Calculated properties

PBE+U fit to orders, mean field predicts that CoF3 (cobalt trifluoride) [No. 15] (transition: Néel) has a T_N^MF (total-energy mapping) of 694 K.